- Mn₃S₆Tl₂ [C2/m, monoclinic], (201̄) surface: DFT-r2SCAN surface energy σ 0.31 J m-2
- Be₂Ta₃ [P4/mbm, tetragonal], (211) surface: DFT-r2SCAN surface energy σ 3.03 J m-2
- BaF₆Ni₂ [P3̄1m, trigonal], (101̄1) surface: r²SCAN+U surface energy σ 0.52 J m-2
- AgZn2GaSe4 [I-42m], (101) surface: r²SCAN+rVV10 surface energy σ 0.59 J m-2
- AlN₂Y₃ [P6₃/mmc, hexagonal], (202̄1) surface: DFT-r2SCAN surface energy σ 1.19 J m-2
- Fe₁₃Ge₂ [C2/m, monoclinic], (001) surface: DFT-r2SCAN surface energy σ 2.12 J m-2
- Rb₄Te₄Zr [P4₂/nmc, tetragonal], (100) surface: DFT-r2SCAN surface energy σ 0.18 J m-2
- CoNiSi₄ [P4/mmm, tetragonal], (100) surface, spin-paired calculation: DFT-r2SCAN surface energy σ 1.75 J m-2